First-principles data

In the lab, NbN (phase not stated) shows a formation enthalpy of -59 kcal/mol (298 K). Within DFT (r2SCAN), WC-type NbN (P-6m2) is found to have a formation energy per atom of -1.33 eV atom⁻¹.
Within RPA@r²SCAN, BaPtSi3 (I4mm) is found to have a formation energy per atom of -0.60 eV atom⁻¹.
AlNiPdBa (#160) was studied in DFT-PBEsol, where its formation energy per atom equals -0.47 eV atom⁻¹.
Within MACE-MPA-0 (machine-learned potential), Al2Mo3TaTi4 (#99) is found to have a formation energy per atom of -0.25 eV atom⁻¹.
HgLaMg2P3 (#194) was studied in r²SCAN+SOC, where its formation energy per atom equals -0.89 eV atom⁻¹.
PtMo2W (#131) was studied in hybrid DFT (HSE06) (remark: doubtful: it includes the strain energy of another functional's geometry), where its formation energy per atom equals -0.02 eV atom⁻¹.
Within DFT (r2SCAN), CuY2O2 (#139) is found to have a formation energy per atom of -2.51 eV atom⁻¹.
Within optB86b-vdW, Ni2IrY3 (#123) (remark: doubtful: it includes the strain energy of another functional's geometry) is found to have a formation energy per atom of -0.57 eV atom⁻¹.